Simulation summary

When In4Te2SeS [Fmm2, orthorhombic] (at 2 GPa) is calculated with PBE, the volume per atom is 29 Å³ per atom.